First-principles data

Task: estimate the r²SCAN result for Ni4Pt3Zn [C2].
Answer: sizes of spin moments (with spin-orbit coupling, Ni) 0.79 μB, sizes of spin moments (with spin-orbit coupling, Pt) 0.23 μB and net spin moment (with spin-orbit coupling) 3.55 μB per formula unit

Task: estimate the r²SCAN result for Ca2Ir3PtSi4 [P-4m2].
Answer: formation energy -0.96 eV per atom

Q: What does r²SCAN give for Ti5WAl2 [I4/mmm]?
A: The elastic constant (C11) is 241 GPa, the elastic constant (C12) is 67.8 GPa, the elastic constant (C13) is 97.0 GPa, the elastic constant (C33) is 200 GPa, the elastic constant (C44) is 84.9 GPa and the elastic constant (C66) is 46.5 GPa.

Task: estimate the r²SCAN+U result for Li2PbPuBr8 [P-1].
Answer: site moments (Pu) 4.06 μB

Q: What does r²SCAN give for La6In5Al [Immm]?
A: The plasma frequency is 2.83 eV, the rms Fermi velocity is 4.84 ×10⁵ m/s, the resistivity times mean free path is 35.6 ×10⁻¹⁶ Ω m², the lowest plasma frequency is 2.71 eV, the highest plasma frequency is 2.97 eV and the resistivity times mean free path along best axis is 34.5 ×10⁻¹⁶ Ω m².

Task: estimate the r²SCAN result for Li2VO2(PO4) [Pna2_1].
Answer: formation energy -2.52 eV per atom

Task: estimate the r²SCAN result for AuAl7 [Fm-3m].
Answer: interband ε2 (3 eV) 14 and interband ε2 (5 eV) 2.5

Q: What does r²SCAN give for TaW2Fe9 [R-3m]?
A: The states at the Fermi level per eV per atom of its element (Ta 5d) is 1.09, the states at the Fermi level per eV per atom of its element (W 5d) is 0.93 and the states at the Fermi level per eV per atom of its element (Fe 3d) is 0.67.

Task: estimate the HSE06 result for RbMn(PO4)2 [P-1].
Answer: computed least direct gap 0.69 eV

Task: estimate the r²SCAN+rVV10 result for C11H15N5OS2 [P-1].
Answer: energy above hull 244 meV/atom, cohesive energy 4.56 eV/atom and density 1.47 g/cm³

Task: estimate the r²SCAN result for V3Rh2Pt [Imma].
Answer: Curie Weiss temperature -255 K

Q: What does HSE06 give for MnFe2Br8 [C2/m]?
A: The computed band gap is 2.57 eV.

Task: estimate the r²SCAN result for LaPuN2I [P2_1/m].
Answer: electron mass (along [10−1]) 25 m_e

Q: What does r²SCAN give for Mg3Rh2Pt [P4/mmm]?
A: The mean Bader basin volume (Mg) is 5.1 Å³, the mean Bader basin volume (Rh) is 24.2 Å³ and the mean Bader basin volume (Pt) is 25.8 Å³.

Q: What does r²SCAN give for MgAl7 [Fm-3m]?
A: The mean Bader basin volume (Mg) is 5.7 Å³ and the mean Bader basin volume (Al) is 18.1 Å³.

Task: estimate the r²SCAN result for La2Au6Si3 [P-62m].
Answer: states at the Fermi level per eV per atom of its element (La 5d) 0.59, states at the Fermi level per eV per atom of its element (La 4f) 0.092, states at the Fermi level per eV per atom of its element (Au 5d) 0.10 and states at the Fermi level per eV per atom of its element (Si 3p) 0.46